DFT results

With LDA, we obtain for a sheet of WSeTe (P-3m1) (2-layer slab) a cleavage energy of 0.2 J/m².

With optB88-vdW, we obtain for a sheet of Zr2SnPtS8 (C2/m) (1 layer) a cleavage energy of 0.4 J/m².

Calculations on a sheet of 1T-hafnium(IV) selenide (P-3m1) (4-layer slab) with PBE+D3(BJ) yield a cleavage energy of 0.5 J/m².

With PET-OMAD-S+D3(BJ) (machine-learned potential), we obtain for a sheet of ordered GaTe₀.₅Se₀.₅ (R3m) (number of layers: 1) a cleavage energy of 0.5 J/m².